With rev-vdW-DF2, we obtain for breakdown of CCHCHCC(C)O already adsorbed on iridium (111) into CCHCHC* and CCO* (remark: this method missed its lab check) an activation barrier from the adsorbed reactant of 0.61 eV. Calculations on the In_Sn defect in romarchite (SnO) (charge -1, atom: O with 3 Sn at 2.17 to 2.19 Å and 1 In at 2.39 Å, 2.4 Å from the defect) with PBEsol ΔSCF on r²SCAN geometries (remark: such values missed their lab check) yield a core-level O 1s binding-energy shift (relative to the perfect crystal) of -0.37 eV. Calculations on the reaction Si-C + HF → Si-F + H-C of one molecule with one Si-C bond in OSG network (SiCOH) of composition Si32C16O48H32 whose bridging units are 25% CH2 (before the molecule arrives at one representative 1.86 Å Si–C bond, attacked Si coordinated by 2 O and 2 C, leaving C by 2 H and 2 Si at 108°, 110° and 118° to that bond) with r²SCAN+rVV10 (remark: the glass is a bond-switching model) yield a Bader charge of the attacked Si of 3.04 e and a Bader charge of the leaving C of -1.41 e. With r²SCAN+rVV10, we obtain for the reaction Si-N + CH3OH → Si-OCH3 + H-N of one molecule with one Si-N bond in a-SiN:H ([H] = 20 at.%, cell composition Si44N62H26) (for a single typical 1.76 Å bond, target Si 4-fold coordinated by N, leaving N attached to 1 H and 2 Si at 103° and 121° to the bond) (remark: this method missed its lab check on reaction energies; the glass is a bond-switching model; the attacked bond doesn't fully break) a free energy of reaction (each gas at 1 bar, 25 °C) of 2.61 eV, a free energy of reaction (each gas at 1 bar, 400 °C) of 3.43 eV and a free energy of reaction (each gas at 1 bar, 900 °C) of 4.49 eV.